Computed values

With r²SCAN+rVV10, we obtain for a rearranged form of fluorinated wurtzite ZnO(10-10), with F, after adsorbing 6.0 HF per nm² (1.34 nm² cell) (remark: a rebuilt layer, which a real surface needn't reach; from a provisional projection) an average ICOHP of uncleaved oxygen–zinc back bonds before the surface is modified (raised surface O with 1 added H attached) of -1.80 eV and an ICOHP on the modified surface averaged over the intact backbonds to Zn neighbors of a raised surface O bearing 1 added H of -2.12 eV.